DFT results

PdBi [P63/mmc] by r2SCAN → magnetic moment 0.00 μB per atom
Sc4GeTe4 [C2/m] by r2SCAN (remark: without scattering by electrons) → lattice thermal conductivity along a at 300 K by the Boltzmann equation in r2SCAN 3.88 W/(m K), lattice thermal conductivity along b at 300 K by the Boltzmann equation in r2SCAN 6.25 W/(m K), lattice thermal conductivity along c at 300 K by the Boltzmann equation in r2SCAN 3.81 W/(m K), mean lattice thermal conductivity with one isotope of each element at 300 K by the Boltzmann equation in r2SCAN 4.74 W/(m K), lattice thermal conductivity in its best direction at 300 K by the Boltzmann equation in r2SCAN 6.25 W/(m K)
Sr2TmNbO6 [Imm2] by r2SCAN (remark: 4f levels left out) → calculated band gap 3.54 eV
LuSnSbO6 [P312], temperature: 300 by HSE06 → lattice thermal conductivity along c at 300 K by the Boltzmann equation in HSE06 11.75 W/(m K)